Calculated properties

Task: estimate the vdW-DF3-opt1 result for Si-III (+2.4% [111] uniaxial strain, lateral dimensions fixed).
Answer: E$_{strained}$ − E$_{unstrained}$ 5.544 meV/atom and uniaxial tensile stress (negative in compression) 4.000 GPa

Q: What does SevenNet-l3i5 (machine-learned potential) give for MgTiIrRh (space group F$\bar{4}$3m)?
A: The formation energy per atom is -0.79 eV atom⁻¹.